Experimentally, La2O3 (C-form, Ia-3) has an optical gap of 5.6 eV (film, onset of strong absorption, UV absorption edge). Calculations on A-lanthanum sesquioxide (P = 9 GPa) with PBE0@PBE yield a calculated minimum direct band gap of 6.478 eV.
As measured, SnO2 (P42/mnm) has a band gap of 3.7 eV (rutile). With HSE, we obtain for rutile tin(IV) oxide (space group P4$_2$/mnm) a calculated minimum direct band gap of 2.271 eV.
In experiments on Si3N4 (Fd-3m), the band gap is 5.05 eV (γ, spinel). Calculations on γ-Si3N4 (space group Fd-3m) with PBE+D4 yield a calculated minimum direct band gap of 3.493 eV.
With r²SCAN+SOC, we obtain for a freestanding sheet of Sn$_2$SbPCl$_2$ a calculated minimum direct band gap of 1.042 eV.